Calculated properties

[CCSD(T)//ωB97X-D3(BJ)] the gas-phase protolysis Al(CH3)(OH)2 + H2O → Al(OH)3 + CH4: reaction enthalpy at 298 K = -133.5 kJ/mol
[r²SCAN-D4//ωB97X-D3(BJ)] gas-phase protolysis Hf(N(CH3)2)3Cp + HI → Hf(N(CH3)2)3I + CpH (remark: the same calculation in ωB97M-V missed its lab check on transition metals' reaction enthalpies): reaction enthalpy at 298 K = -34.2 kJ/mol
[ωB97M-V//ωB97X-D3(BJ)] gas-phase abstraction Sc(Me-amd)Cp2 + CH3 → Sc(CH3NC(CH3)NCH2)Cp2 + CH4, Me-amd: N,N'-dimethylacetamidinate (remark: this method missed its lab check on transition metals' reaction enthalpies): reaction enthalpy at 298 K = -81.9 kJ/mol, Gibbs energy of reaction at 100 °C and 1 bar = -76.0 kJ/mol, Gibbs energy of reaction at 200 °C and 1 bar = -74.8 kJ/mol, Gibbs energy of reaction at 300 °C and 1 bar = -73.6 kJ/mol, Gibbs energy of reaction at 400 °C and 1 bar = -72.5 kJ/mol
[PW6B95-D3(BJ)//ωB97X-D3(BJ)] RhH(CO)3 + Si2H6 → RhH(SiH3)2(CO)3 (gas phase, oxidative addition) (remark: the same calculation in ωB97M-V missed its lab check on transition metals' reaction enthalpies): reaction enthalpy at 298 K = -88.1 kJ/mol